Task: estimate the r2SCAN+rVV10 result for H₂/Ti(0001), clean surface (adsorbed as the whole molecule, 0.84 per square nanometre) (remark: the slab's magnetism is unchecked; the slab's magnetism is probably much exaggerated; at best metastable, as a reacted form is lower in r2SCAN+rVV10).
Answer: change in surface work function due to the adsorbate 0.03 eV and size of the Hirshfeld-partitioned spin moment on the adsorbed species 0.07 Bohr magnetons